First-principles data

Calculations on the (11-20) surface of Ga4AlP5 in R3m (5.8 Å film) with PBEsol yield a surface energy of 1.0 J/m².